Computed values

amorphous InGaZnO₄ generated with a cooling rate of 3 K/ps, O atom (bonded to 1 In and 3 Zn at 1.93 to 2.15 Å), defect-free, melt-quenched sample 5 by LAK on r2SCAN geometries (remark: such values missed their lab check; a learned potential made the glass) => quadrupole coupling C_Q of ¹⁷O -2.80 MHz